transition-state theory on optB88-vdW//r2SCAN+rVV10 predicts that MoO2Cl2 adsorbed on a full inhibitor layer of (3-aminopropyl)triethoxysilane (bound by APTES + H* → SiC7H18NO2* + C2H6O; 1.4 per nm²) on amorphous SiO2 with 4.1×10¹⁴ OH/cm² (in-plane cell area 1.45 nm²) (remark: not checked against measurements; one patch of a glass that a learned potential made; the slab has a lower form; with estimated vibrations) has an Arrhenius activation energy of molecular desorption at 400 °C of 0.93 eV, a log10[k_des,mol (s⁻¹)] at 250 °C of 9.4, a log10[k_des,mol (s⁻¹)] at 400 °C of 11.4 and a log10[k_des,mol (s⁻¹)] at 550 °C of 12.7. transition-state theory on optB88-vdW//r2SCAN+rVV10 gives trimethoxy(propyl)silane adsorbed on clean W(110) surface (in-plane cell area 1.13 nm²) (remark: not checked against measurements; the adsorbed molecule has a nearly broken bond) an Arrhenius activation energy of molecular desorption at 250 °C of 1.95 eV, a log10[k_des,mol (s⁻¹)] at 150 °C of -1.5, a log10[k_des,mol (s⁻¹)] at 250 °C of 3.0, a log10[k_des,mol (s⁻¹)] at 350 °C of 6.0 and a log10[k_des,mol (s⁻¹)] at 450 °C of 8.1. transition-state theory on rev-vdW-DF2//r2SCAN+rVV10 gives tetrakis(dimethylamido)hafnium adsorbed on a full inhibitor layer of bis(dimethylamino)dimethylsilane (bound by SiMe2(NMe2)2 + H* → SiC4H12N* + C2H7N; 2.0 per nm²), less one molecule per cell, on beta-Si3N4 (0001) with 6.0 OH and 6.0 NH groups per nm² (in-plane cell area 1.50 nm²) (remark: not checked against measurements; the slab has a lower form; with estimated vibrations) an Arrhenius activation energy of molecular desorption at 250 °C of 0.90 eV, a log10[k_des,mol (s⁻¹)] at 150 °C of 8.3, a log10[k_des,mol (s⁻¹)] at 250 °C of 10.4 and a log10[k_des,mol (s⁻¹)] at 350 °C of 11.8.